Calculated properties

Formula, System, Theory, Remark, Result
bare a-InGaZnO4, "C atom (in C2H5; bonded to 3 H and C) of reacted GaEt3 (split into C4H10Ga (on O) and C2H5 (on Ga)), surface coverage 0.86 nm⁻²", PBEsol ΔSCF on r²SCAN+rVV10 geometries, "its lab check passed, but had no case like this; one small patch, and a learned potential made the glass; other products may be lower", "C 1s core ionization energy (relative to the vacuum level of the surface with no adsorbate, calibrated using one experimental peak) 290.07 eV"
OH-terminated α-cristobalite SiO2(101) bearing 4.9 single Si–OH groups per square nanometer, "C atom (in C4H12NOSi; bonded to 3 H and O) of the adsorbed product of the step O-SiMe2(NMe2)* + N2O → O-SiMe(NMe2)(OMe)* + N2 (earlier: SiMe2(NMe2)2 binds at O-H and loses NMe2 as HNMe2), surface coverage 0.61 nm⁻²", HSE06 ΔSCF on r²SCAN+rVV10 geometries, "its lab check passed, but had no case like this; the product may have lower forms", "C 1s core ionization energy (relative to the vacuum level of the surface with no adsorbate, calibrated using one experimental peak) 292.40 eV"
bare W(110), "C atom (bonded to 3 H and N; one of 4 alike) of intact adsorbed SiMe2(NMe2)2, coverage 0.88 per nm²", RPBE ΔSCF on r²SCAN+rVV10 geometries, "its lab check passed, but had no case like this; at best metastable, as a reacted form is lower", "C 1s BE (vs. EF, one-point calibration to experiment) 285.89 eV"
amorphous Al2O3 with 7.2 OH per nm², "C atom (in C12H33HfN4; bonded to 3 H and N; one of 4 alike) of reacted Hf(NEtMe)4 (turned into C12H33HfN4 (with H from the slab, on O)), coverage 0.45 per nm²", r²SCAN ΔSCF on r²SCAN+rVV10 geometries, "its lab check passed, but had no case like this; one small patch, and a learned potential made the glass; the surface is metastable, as it has a lower form; other products may be lower", "C 1s core ionization energy (relative to the vacuum level of the surface with no adsorbate, calibrated using one experimental peak) 290.63 eV"
clean RuAl(110), "C atom (bonded to 2 H and 2 C) of intact adsorbed (2,4-dimethylpentadienyl)(ethylcyclopentadienyl)ruthenium, surface coverage 1.00 nm⁻²", r²SCAN ΔSCF on r²SCAN+rVV10 geometries, "its lab check passed, but had no case like this; partly dissociated, with a bond stretched by over 18%", "C 1s BE (vs. EF, one-point calibration to experiment) 284.88 eV"
clean NiAl(110), "C atom (bonded to O and Mo, and to Ni and Al of the surface; one of 2 alike) of intact adsorbed Mo(CO)6, surface coverage 1.08 nm⁻²", r²SCAN ΔSCF on r²SCAN+rVV10 geometries, "its lab check passed, but had no case like this; at best metastable, as a reacted form is lower", "C 1s BE (vs. EF, one-point calibration to experiment) 285.44 eV"
adsorbate-free Ir(111), "C atom (bonded to H and 2 C, and to Ir of the surface) of intact adsorbed (1,3-cyclohexadiene)(methylcyclopentadienyl)iridium, surface coverage 0.98 nm⁻²", RPBE ΔSCF on r²SCAN+rVV10 geometries, "its lab check passed, but had no case like this; partly dissociated, with a bond stretched by over 18%", "C 1s BE (vs. EF, one-point calibration to experiment) 283.90 eV"
"Si3N4 (amorphous, 4.3 NH2 + 4.3 NH per nm²)", "C atom (bonded to H, 2 C and Mg; one of 6 alike) of intact adsorbed MgCp2, surface coverage 0.86 nm⁻²", r²SCAN ΔSCF on r²SCAN+rVV10 geometries, "its lab check passed, but had no case like this; one small patch, and a learned potential made the glass; the surface is metastable, as it has a lower form; partly dissociated, with a bond stretched by over 18%", "C 1s core ionization energy (relative to the vacuum level of the surface with no adsorbate, calibrated using one experimental peak) 287.62 eV"
0.25 ML O(hcp)/Ru(0001)-(2×2), "C atom (in C10H9Ru; bonded to H, 2 C and Ru; one of 8 alike) of the adsorbed product of the step RuCp2 → C10H9Ru* + H* (RuCp2 dissociates at a C-H bond of a ring), surface coverage 0.99 nm⁻²", RPBE ΔSCF on r²SCAN+rVV10 geometries, "its lab check passed, but had no case like this; the product may have lower forms; the hole is probably overscreened in this small cell; a charge-transfer final state, so the main line may lie higher", "C 1s BE (vs. EF, one-point calibration to experiment) 284.79 eV"
unpassivated silicon (100) in the p(2×2) tilted-dimer structure, "C atom (bonded to 2 C and O) of intact adsorbed acetylacetone (enol), surface coverage 0.85 nm⁻²", r²SCAN ΔSCF on r²SCAN+rVV10 geometries, "at best metastable, as a reacted form is lower; less sure, as electrons probably drifted into a level that the hole pulls down", "C 1s core ionization energy (relative to the vacuum level of the surface with no adsorbate, calibrated using one experimental peak) 291.03 eV"
hydroxylated (001) surface of monoclinic HfO2 with 7.6 bridging OH groups per nm², "C atom (in C6H16HfN2; bonded to 3 H and C; one of 2 alike) of the adsorbed product of the step O-H* + O-Hf(NEtMe)3* → (O)2Hf(NEtMe)2* + HNEtMe (earlier: Hf(NEtMe)4 binds at O-H and loses NEtMe as HNEtMe), surface coverage 0.95 nm⁻²", r²SCAN ΔSCF on r²SCAN+rVV10 geometries, "its lab check passed, but had no case like this; the product may have lower forms", "C 1s core ionization energy (relative to the vacuum level of the surface with no adsorbate, calibrated using one experimental peak) 289.52 eV"
adsorbate-free Mo(110), "C atom (in C4H10Ga; bonded to 3 H and C; C-C 1.53 Å) of reacted GaEt3 (split into C4H10Ga (on Mo) and C2H5 (on Mo)), surface coverage 0.89 nm⁻²", RPBE ΔSCF on r²SCAN+rVV10 geometries, "its lab check passed, but had no case like this; other products may be lower; a charge-transfer final state, so the main line may lie higher", "C 1s BE (vs. EF, one-point calibration to experiment) 284.74 eV"